Calculated properties

Formula & Symmetry & System & Method & Substitution energy [eV] \\
\hline
chalcopyrite silver indium selenide & No. 122 & lead incorporated on the silver sublattice (PbAg), 1 in every 8 substituted & SevenNet-l3i5 (machine-learned potential) & -0.2 \\